Relaxed structures from a DFT study of the solute Ag on the (111) surface of Al (Fm-3m); unreconstructed, with the B step (close-packed, with a triangular microfacet), on the vicinal (332) surface with terraces 13.1 Å wide, one Ag per 8.5 Å of step

They can include metastable forms, forms that only their symmetry keeps from distorting, and reference structures, such as a clean host or a free molecule. Many lattices were held, and may come from another functional.

A slab (1 Ag and 80 Al atoms), relaxed in PBEsol with the first 39 atoms held:
81
Lattice="8.522 0 0 0 13.3239 0 0 0 25.1" pbc="T T F"
Al 1.42 8.479 5.483
Al 4.261 8.479 5.483
Al 7.102 8.479 5.483
Al 0 10.901 5.911
Al 2.841 10.901 5.911
Al 5.681 10.901 5.911
Al 1.42 0 6.339
Al 4.261 0 6.339
Al 7.102 0 6.339
Al 0 2.423 6.768
Al 2.841 2.423 6.768
Al 5.681 2.423 6.768
Al 1.42 4.845 7.196
Al 4.261 4.845 7.196
Al 7.102 4.845 7.196
Al 0 7.268 7.624
Al 2.841 7.268 7.624
Al 5.681 7.268 7.624
Al 1.42 9.69 8.052
Al 4.261 9.69 8.052
Al 7.102 9.69 8.052
Al 0 12.113 8.481
Al 2.841 12.113 8.481
Al 5.681 12.113 8.481
Al 1.42 1.211 8.909
Al 4.261 1.211 8.909
Al 7.102 1.211 8.909
Al 0 3.634 9.337
Al 2.841 3.634 9.337
Al 5.681 3.634 9.337
Al 1.42 6.056 9.765
Al 4.261 6.056 9.765
Al 7.102 6.056 9.765
Al 0 8.479 10.194
Al 2.841 8.479 10.194
Al 5.681 8.479 10.194
Al 1.42 10.901 10.622
Al 4.261 10.901 10.622
Al 7.102 10.901 10.622
Al 0 0.003 11.029
Al 2.845 0 11.033
Al 5.677 0 11.033
Al 1.419 2.434 11.44
Al 4.261 2.432 11.441
Al 7.103 2.434 11.44
Al 0 4.87 11.907
Al 2.835 4.865 11.915
Al 5.687 4.865 11.915
Al 1.419 7.271 12.344
Al 4.261 7.266 12.336
Al 7.103 7.271 12.344
Al 0 9.69 12.741
Al 2.847 9.681 12.748
Al 5.675 9.681 12.748
Al 1.418 12.113 13.156
Al 4.261 12.101 13.181
Al 7.104 12.113 13.156
Al 0 1.2 13.575
Al 2.839 1.179 13.589
Al 5.683 1.179 13.589
Al 1.42 3.609 13.992
Al 4.261 3.602 13.999
Al 7.102 3.609 13.992
Al 0 6.102 14.566
Al 2.842 6.104 14.578
Al 5.68 6.104 14.578
Al 1.421 8.512 14.939
Al 7.101 8.512 14.939
Al 4.261 8.513 14.952
Ag 0 10.889 15.34
Al 2.837 10.878 15.353
Al 5.685 10.878 15.353
Al 1.419 13.261 15.751
Al 4.261 13.264 15.762
Al 7.103 13.261 15.751
Al 0 2.289 16.163
Al 2.841 2.294 16.161
Al 5.681 2.294 16.161
Al 4.261 4.668 16.546
Al 1.421 4.668 16.55
Al 7.101 4.668 16.55

A slab (1 Ag and 80 Al atoms), relaxed in PBEsol with the first 39 atoms held:
81
Lattice="8.522 0 0 0 13.3239 0 0 0 25.1" pbc="T T F"
Al 1.42 8.479 5.483
Al 4.261 8.479 5.483
Al 7.102 8.479 5.483
Al 0 10.901 5.911
Al 2.841 10.901 5.911
Al 5.681 10.901 5.911
Al 1.42 0 6.339
Al 4.261 0 6.339
Al 7.102 0 6.339
Al 0 2.423 6.768
Al 2.841 2.423 6.768
Al 5.681 2.423 6.768
Al 1.42 4.845 7.196
Al 4.261 4.845 7.196
Al 7.102 4.845 7.196
Al 0 7.268 7.624
Al 2.841 7.268 7.624
Al 5.681 7.268 7.624
Al 1.42 9.69 8.052
Al 4.261 9.69 8.052
Al 7.102 9.69 8.052
Al 0 12.113 8.481
Al 2.841 12.113 8.481
Al 5.681 12.113 8.481
Al 1.42 1.211 8.909
Al 4.261 1.211 8.909
Al 7.102 1.211 8.909
Al 0 3.634 9.337
Al 2.841 3.634 9.337
Al 5.681 3.634 9.337
Al 1.42 6.056 9.765
Al 4.261 6.056 9.765
Al 7.102 6.056 9.765
Al 0 8.479 10.194
Al 2.841 8.479 10.194
Al 5.681 8.479 10.194
Al 1.42 10.901 10.622
Al 4.261 10.901 10.622
Al 7.102 10.901 10.622
Al 0 0.004 11.038
Al 2.837 0.002 11.046
Al 5.685 0.002 11.046
Al 1.419 2.431 11.449
Al 7.103 2.431 11.449
Al 4.261 2.438 11.451
Al 0 4.866 11.914
Al 2.839 4.866 11.922
Al 5.683 4.866 11.922
Al 1.408 7.263 12.343
Al 4.261 7.266 12.343
Al 7.114 7.263 12.343
Al 0 9.699 12.748
Al 2.842 9.682 12.756
Al 5.68 9.682 12.756
Al 1.421 12.107 13.189
Al 4.261 12.099 13.189
Al 7.101 12.107 13.189
Al 0 1.192 13.608
Al 2.841 1.19 13.608
Al 5.681 1.19 13.608
Al 1.412 3.615 14.019
Al 4.261 3.616 14.02
Al 7.11 3.615 14.019
Al 2.825 6.091 14.573
Al 5.697 6.091 14.573
Ag 0 6.199 14.775
Al 1.43 8.529 14.935
Al 7.092 8.529 14.935
Al 4.261 8.486 14.965
Al 0 10.882 15.368
Al 2.848 10.88 15.37
Al 5.674 10.88 15.37
Al 1.424 13.271 15.787
Al 4.261 13.27 15.789
Al 7.098 13.271 15.787
Al 0 2.288 16.205
Al 2.844 2.309 16.182
Al 5.678 2.309 16.182
Al 1.426 4.647 16.593
Al 7.096 4.647 16.593
Al 4.261 4.694 16.563

A slab (1 Ag and 80 Al atoms), relaxed in PBEsol with the first 39 atoms held:
81
Lattice="8.522 0 0 0 13.3239 0 0 0 25.1" pbc="T T F"
Al 1.42 8.479 5.483
Al 4.261 8.479 5.483
Al 7.102 8.479 5.483
Al 0 10.901 5.911
Al 2.841 10.901 5.911
Al 5.681 10.901 5.911
Al 1.42 0 6.339
Al 4.261 0 6.339
Al 7.102 0 6.339
Al 0 2.423 6.768
Al 2.841 2.423 6.768
Al 5.681 2.423 6.768
Al 1.42 4.845 7.196
Al 4.261 4.845 7.196
Al 7.102 4.845 7.196
Al 0 7.268 7.624
Al 2.841 7.268 7.624
Al 5.681 7.268 7.624
Al 1.42 9.69 8.052
Al 4.261 9.69 8.052
Al 7.102 9.69 8.052
Al 0 12.113 8.481
Al 2.841 12.113 8.481
Al 5.681 12.113 8.481
Al 1.42 1.211 8.909
Al 4.261 1.211 8.909
Al 7.102 1.211 8.909
Al 0 3.634 9.337
Al 2.841 3.634 9.337
Al 5.681 3.634 9.337
Al 1.42 6.056 9.765
Al 4.261 6.056 9.765
Al 7.102 6.056 9.765
Al 0 8.479 10.194
Al 2.841 8.479 10.194
Al 5.681 8.479 10.194
Al 1.42 10.901 10.622
Al 4.261 10.901 10.622
Al 7.102 10.901 10.622
Al 0.003 13.321 11.042
Al 2.838 13.321 11.042
Al 5.681 13.321 11.044
Al 1.42 2.413 11.428
Al 4.257 2.42 11.432
Al 7.106 2.42 11.432
Al 2.842 4.872 11.907
Al 5.681 4.87 11.906
Al 8.521 4.872 11.907
Al 4.258 7.268 12.335
Al 7.105 7.268 12.335
Al 1.42 7.264 12.35
Al -0.001 9.682 12.75
Al 2.841 9.682 12.75
Al 5.681 9.673 12.755
Al 1.42 12.085 13.182
Al 4.26 12.086 13.185
Al 7.102 12.086 13.185
Al 0.002 1.166 13.588
Al 2.838 1.166 13.588
Al 5.681 1.172 13.574
Al 1.42 3.578 13.926
Al 4.265 3.59 13.958
Al 7.097 3.59 13.958
Al 5.681 6.08 14.538
Al 0.005 6.102 14.582
Al 2.836 6.102 14.582
Al 1.42 8.511 14.928
Al 4.264 8.49 14.94
Al 7.098 8.49 14.94
Al 2.843 10.87 15.356
Al 5.681 10.863 15.352
Al 8.52 10.87 15.356
Al 1.42 13.248 15.779
Al 4.262 13.251 15.771
Al 7.1 13.251 15.771
Al 5.681 2.298 16.114
Al 2.852 2.28 16.158
Al 8.511 2.28 16.158
Ag 1.42 4.565 16.39
Al 4.261 4.644 16.498
Al 7.101 4.644 16.498

A slab (1 Ag and 81 Al atoms), relaxed in PBEsol with the first 39 atoms held:
82
Lattice="8.522 0 0 0 13.3239 0 0 0 25.1" pbc="T T F"
Al 1.42 8.479 5.483
Al 4.261 8.479 5.483
Al 7.102 8.479 5.483
Al 0 10.901 5.911
Al 2.841 10.901 5.911
Al 5.681 10.901 5.911
Al 1.42 0 6.339
Al 4.261 0 6.339
Al 7.102 0 6.339
Al 0 2.423 6.768
Al 2.841 2.423 6.768
Al 5.681 2.423 6.768
Al 1.42 4.845 7.196
Al 4.261 4.845 7.196
Al 7.102 4.845 7.196
Al 0 7.268 7.624
Al 2.841 7.268 7.624
Al 5.681 7.268 7.624
Al 1.42 9.69 8.052
Al 4.261 9.69 8.052
Al 7.102 9.69 8.052
Al 0 12.113 8.481
Al 2.841 12.113 8.481
Al 5.681 12.113 8.481
Al 1.42 1.211 8.909
Al 4.261 1.211 8.909
Al 7.102 1.211 8.909
Al 0 3.634 9.337
Al 2.841 3.634 9.337
Al 5.681 3.634 9.337
Al 1.42 6.056 9.765
Al 4.261 6.056 9.765
Al 7.102 6.056 9.765
Al 0 8.479 10.194
Al 2.841 8.479 10.194
Al 5.681 8.479 10.194
Al 1.42 10.901 10.622
Al 4.261 10.901 10.622
Al 7.102 10.901 10.622
Al 5.683 0.001 11.048
Al 8.52 0.001 11.048
Al 2.841 0.007 11.053
Al 7.102 2.433 11.447
Al 1.419 2.43 11.46
Al 4.263 2.43 11.46
Al 2.841 4.837 11.865
Al 0.004 4.863 11.909
Al 5.677 4.863 11.909
Al 1.413 7.292 12.347
Al 4.269 7.292 12.347
Al 7.102 7.277 12.329
Al 0.005 9.694 12.771
Al 2.841 9.661 12.828
Al 5.676 9.694 12.771
Al 1.426 12.11 13.188
Al 4.256 12.11 13.188
Al 7.102 12.111 13.187
Al 0.002 1.192 13.611
Al 2.841 1.216 13.621
Al 5.679 1.192 13.611
Al 1.407 3.618 14.026
Al 4.274 3.618 14.026
Al 7.102 3.607 13.991
Al 2.841 5.994 14.348
Al 5.691 6.1 14.525
Al 8.512 6.1 14.525
Al 7.102 8.508 14.94
Al 1.394 8.5 15.07
Al 4.288 8.5 15.07
Al 2.841 10.912 15.375
Al 5.683 10.907 15.371
Al 8.52 10.907 15.371
Al 1.428 13.319 15.785
Al 4.253 13.319 15.785
Al 7.102 13.295 15.787
Al -0.001 2.338 16.201
Al 5.682 2.338 16.201
Al 2.841 2.402 16.205
Al 7.102 4.702 16.524
Al 1.371 4.758 16.611
Al 4.311 4.758 16.611
Ag 2.841 6.966 16.725

A slab (1 Ag and 81 Al atoms), relaxed in PBEsol with the first 39 atoms held:
82
Lattice="8.522 0 0 0 13.3239 0 0 0 25.1" pbc="T T F"
Al 1.42 8.479 5.483
Al 4.261 8.479 5.483
Al 7.102 8.479 5.483
Al 0 10.901 5.911
Al 2.841 10.901 5.911
Al 5.681 10.901 5.911
Al 1.42 0 6.339
Al 4.261 0 6.339
Al 7.102 0 6.339
Al 0 2.423 6.768
Al 2.841 2.423 6.768
Al 5.681 2.423 6.768
Al 1.42 4.845 7.196
Al 4.261 4.845 7.196
Al 7.102 4.845 7.196
Al 0 7.268 7.624
Al 2.841 7.268 7.624
Al 5.681 7.268 7.624
Al 1.42 9.69 8.052
Al 4.261 9.69 8.052
Al 7.102 9.69 8.052
Al 0 12.113 8.481
Al 2.841 12.113 8.481
Al 5.681 12.113 8.481
Al 1.42 1.211 8.909
Al 4.261 1.211 8.909
Al 7.102 1.211 8.909
Al 0 3.634 9.337
Al 2.841 3.634 9.337
Al 5.681 3.634 9.337
Al 1.42 6.056 9.765
Al 4.261 6.056 9.765
Al 7.102 6.056 9.765
Al 0 8.479 10.194
Al 2.841 8.479 10.194
Al 5.681 8.479 10.194
Al 1.42 10.901 10.622
Al 4.261 10.901 10.622
Al 7.102 10.901 10.622
Al 5.681 0.001 11.041
Al 0.008 13.313 11.048
Al 2.832 13.313 11.048
Al 1.42 2.436 11.441
Al 4.262 2.428 11.441
Al 7.101 2.428 11.441
Al -0.001 4.865 11.907
Al 2.841 4.865 11.907
Al 5.681 4.86 11.904
Al 1.42 7.265 12.333
Al 4.261 7.266 12.328
Al 7.102 7.266 12.328
Al 2.842 9.679 12.749
Al 5.681 9.681 12.748
Al 8.521 9.679 12.749
Al 1.42 12.093 13.245
Al 4.266 12.108 13.178
Al 7.096 12.108 13.178
Al 2.845 1.192 13.59
Al 5.681 1.194 13.598
Al 8.517 1.192 13.59
Al 1.42 3.613 13.987
Al 4.262 3.613 13.986
Al 7.101 3.613 13.986
Al -0.001 6.09 14.537
Al 2.841 6.09 14.537
Al 5.681 6.075 14.526
Al 1.42 8.471 14.935
Al 4.277 8.453 14.921
Al 7.086 8.453 14.921
Al 2.937 10.822 15.326
Al 8.426 10.822 15.326
Al 5.681 10.863 15.336
Al 1.42 0.038 15.78
Al 4.274 13.286 15.779
Al 7.089 13.286 15.779
Al 2.851 2.347 16.155
Al 5.681 2.328 16.164
Al 8.511 2.347 16.155
Al 1.42 4.711 16.532
Al 4.264 4.707 16.533
Al 7.099 4.707 16.533
Ag 1.42 11.318 17.314

A slab (1 Ag and 81 Al atoms), relaxed in PBEsol with the first 39 atoms held:
82
Lattice="8.522 0 0 0 13.3239 0 0 0 25.1" pbc="T T F"
Al 1.42 8.479 5.483
Al 4.261 8.479 5.483
Al 7.102 8.479 5.483
Al 0 10.901 5.911
Al 2.841 10.901 5.911
Al 5.681 10.901 5.911
Al 1.42 0 6.339
Al 4.261 0 6.339
Al 7.102 0 6.339
Al 0 2.423 6.768
Al 2.841 2.423 6.768
Al 5.681 2.423 6.768
Al 1.42 4.845 7.196
Al 4.261 4.845 7.196
Al 7.102 4.845 7.196
Al 0 7.268 7.624
Al 2.841 7.268 7.624
Al 5.681 7.268 7.624
Al 1.42 9.69 8.052
Al 4.261 9.69 8.052
Al 7.102 9.69 8.052
Al 0 12.113 8.481
Al 2.841 12.113 8.481
Al 5.681 12.113 8.481
Al 1.42 1.211 8.909
Al 4.261 1.211 8.909
Al 7.102 1.211 8.909
Al 0 3.634 9.337
Al 2.841 3.634 9.337
Al 5.681 3.634 9.337
Al 1.42 6.056 9.765
Al 4.261 6.056 9.765
Al 7.102 6.056 9.765
Al 0 8.479 10.194
Al 2.841 8.479 10.194
Al 5.681 8.479 10.194
Al 1.42 10.901 10.622
Al 4.261 10.901 10.622
Al 7.102 10.901 10.622
Al 2.837 13.315 11.042
Al 5.685 13.315 11.042
Al 0 13.314 11.051
Al 1.417 2.428 11.445
Al 4.261 2.431 11.431
Al 7.105 2.428 11.445
Al 0 4.864 11.91
Al 2.84 4.864 11.906
Al 5.682 4.864 11.906
Al 1.422 7.264 12.326
Al 4.261 7.266 12.33
Al 7.1 7.264 12.326
Al 0 9.671 12.739
Al 2.841 9.682 12.749
Al 5.681 9.682 12.749
Al 1.416 12.095 13.218
Al 4.261 12.095 13.18
Al 7.105 12.095 13.218
Al 0 1.177 13.623
Al 2.852 1.203 13.575
Al 5.67 1.203 13.575
Al 1.423 3.609 13.991
Al 4.261 3.625 13.984
Al 7.099 3.609 13.991
Al 0 6.09 14.535
Al 2.844 6.088 14.53
Al 5.678 6.088 14.53
Al 1.439 8.46 14.917
Al 4.261 8.479 14.923
Al 7.083 8.46 14.917
Al 0 10.764 15.333
Al 2.849 10.857 15.355
Al 5.673 10.857 15.355
Al 1.513 0 15.768
Al 7.009 0 15.768
Al 4.261 13.287 15.755
Al 0 2.325 16.168
Al 2.854 2.357 16.153
Al 5.668 2.357 16.153
Al 1.418 4.707 16.531
Al 4.261 4.73 16.536
Al 7.104 4.707 16.531
Ag 0 12.173 17.473
